crystal & symmetry & system & method & remark & result \\
\hline
NiN4H6O4 & C2/m & at 2 GPa & vdW-DF-cx & doubtful & hole mass (harmonic mean over directions) 7.672 m_e \\
orthorhombic Ag$_2$BiAsSe$_4$ & Imma & at p = 3 GPa & PBEsol & - & density of states within about 0.4 eV of the Fermi level 0.177 states/eV per atom \\
Ga3AlN4 & P3m1 & - & r2SCAN & - & mean electron effective mass 0.22 electron masses \\
LaLi5 & F-43m & - & HSE06 & - & bulk modulus 18 GPa \\
FeIr3Ni2 & Cmmm & - & SevenNet-0 (machine-learned potential) & - & volume 12.7 Å³ per atom \\
trigonal Ir$_2$CoPdSi$_2$ & P3m1 & - & HSE06 & doubtful & volume 13.4 Å³ per atom \\
rhombohedral Fe$_2$RuMn$_3$Ni$_2$ & R3m & - & PBEsol & doubtful & volume 10.9 Å³ per atom \\
tetragonal In$_2$Al$_2$PSb$_3$ & P$\bar{4}$m2 & - & PET-OMat-S (machine-learned potential) & - & bulk modulus 48 GPa \\